Calculated properties

Compound, Symmetry, System, Functional, Remark, Result
zinc-blende InP, F-43m, "Cd on In's site next to N on P's site, charge -1, C3v symmetry, local vibrational mode: the highest of 2, 2-fold degenerate", DFT-r2SCAN, -, harmonic wavenumber ν̃ 476 cm^-1; harmonic wavenumber for a supercell of 64 lattice sites with single-k-point sampling 480 cm^-1; harmonic LVM frequency (defect nitrogen as ¹⁵N instead of ¹⁴N) 461 cm^-1
Si(001)-(2×1) surface terminated with hydrogen except at the reaction site, -, "band of the C-Si stretch of SiH3 bonded to C (mixed with the symmetric Si-C stretch of C bonded to four Si; one mode per cell) at the reacting site after the step Si2H6(g) → SiH3* + SiH3* (at the two atoms of one dimer (bare Si and bare C)), 2.4 nm² cell", rev-vdW-DF2, the product may have lower forms, band position (harmonic approximation) 760 cm^-1
CuAu-type As2GaIn, -, "Si on the In site paired with a missing In atom (SiIn–VIn), In and Ga in alternate (001) planes (the real alloy is mostly random), charge -2, Cs symmetry, local vibrational mode: the 2nd highest of 3", PBEsol at r²SCAN's lattice, -, harmonic wavenumber for a supercell of 64 lattice sites with single-k-point sampling 336 cm^-1
hexagonal lanthanum sesquioxide, P-3m1, "Si on the La site paired with a H interstitial (Si_La–H_i), charge +2, C1 but nearly Cs symmetry, local vibrational mode: the highest of 7, mainly a stretch of O-H", RPBE at r²SCAN's lattice, may depend on the cell's size and k-points, harmonic wavenumber ν̃ 3470 cm^-1